Simulation summary

| Compound | Symmetry | Case | Functional | Remark | Result |
|---|---|---|---|---|---|
| rhombohedral antimony | R-3m | - | PBEsol | doubtful | D(E) averaged from about 0.4 eV below to about 0.4 eV above E_F 0.172 states/eV per atom |
| Td-tungsten ditelluride | - | - | optB88-vdW | - | D(E) averaged from about 0.4 eV below to about 0.4 eV above E_F 0.271 states/eV per atom |
| VZr3C4 | Pm-3m | - | optB88-vdW | - | D(E) averaged from about 0.4 eV below to about 0.4 eV above E_F 0.399 states/eV per atom |
| AlB2-type yttrium diboride | - | C substitutional on B, -1% (0001) epitaxial strain, dopant fraction 1/16 | PBE | - | D(E) averaged from about 0.4 eV below to about 0.4 eV above E_F 0.320 states/eV per atom |
| half-Heusler NiMnSb | F-43m | Pb substituting for Sb, 1 in 8 | PBEsol | - | D(E) averaged from about 0.4 eV below to about 0.4 eV above E_F 0.306 states/eV per atom; spin polarisation in the vicinity of the Fermi level 66.16 %; total magnetization of the cell 31 Bohr magnetons; maximum local spin moment 3.599 Bohr magnetons |
| Ni7PdGe4Si4 | Pm | Pb substitutional on Ge (next to 6 Ni and 2 Si), doped with 12.5% lead | r2SCAN | - | D(E) averaged from about 0.4 eV below to about 0.4 eV above E_F 0.305 states/eV per atom |
| Au5Sb | R32 | neutral Au vacancy (next to 10 Au and 2 Sb), 24-atom cell | PBEsol | - | D(E) averaged from about 0.4 eV below to about 0.4 eV above E_F 0.323 states/eV per atom |
| CsCl-type YMg | - | Ag substitutional on Y, 1/16 substitution | r2SCAN | - | D(E) averaged from about 0.4 eV below to about 0.4 eV above E_F 0.943 states/eV per atom |
| Ag3Au | P-6m2 | - | LDA | - | D(E) averaged from about 0.4 eV below to about 0.4 eV above E_F 0.273 states/eV per atom |
| WTa2Hf3N6 | P-6 | - | PBE | - | D(E) averaged from about 0.4 eV below to about 0.4 eV above E_F 0.230 states/eV per atom; HfWN2–HfTaN2 mixing energy (P3 endmembers as reference) -24.21 meV/atom |
| NbWSe3Te | P3m1 | Sb substituting for Se (site 2 of 3), 1 in 12 | optB88-vdW | doubtful: the average over energy may be far from the value at the Fermi level itself, and can even change the other way | D(E) averaged from about 0.4 eV below to about 0.4 eV above E_F 0.457 states/eV per atom |
| Si3CGe2 | I-4m2 | P substituting for C, 1 in 5 | GFN1-xTB (tight binding) | - | D(E) averaged from about 0.4 eV below to about 0.4 eV above E_F 0.136 states/eV per atom |